Compound  Case  Theory  Result
C54 TiSi2 (011) twin boundary with Co substituting for Si  0.88 solute atoms per nm², with a the shortest axis and c the longest  r²SCAN  shortest cobalt-silicon distance 2.31 Å; shortest cobalt-titanium distance 2.52 Å; Bader charge of the Co solute -0.43 e; dilation normal to the GB plane relative to the clean GB 0.00 Å
cobalt replacing molybdenum at a (112)[1-10] symmetrical tilt boundary in C11b MoSi2  4.89 solute atoms per nm²  r²SCAN  shortest cobalt-silicon distance 2.30 Å; Bader charge of the Co solute -0.37 e; dilation normal to the GB plane relative to the clean GB -0.08 Å